Computed values

When a freestanding 1.66-nm-diameter nanowire oriented along the [100] direction of NiSi2 (Fm-3m, No. 225) (wire stoichiometry Ni30Si60, 90 atoms in the 1D unit cell) is calculated with r²SCAN, the share of the bulk's bonds lost in the ideal cut (bonds of up to 2.8 Å) is 14 % and the share of undercoordinated atoms in the ideal cut is 44 %. We ran r²SCAN on a freestanding 0.42-nm-diameter nanowire oriented along the [110] direction of NbP (I4_1md, No. 109) (wire stoichiometry Nb2P2, 4 atoms in the 1D unit cell) and found that its share of the bulk's bonds lost in the ideal cut (bonds of up to 3.06 Å) is 50 % and its share of undercoordinated atoms in the ideal cut is 100 %.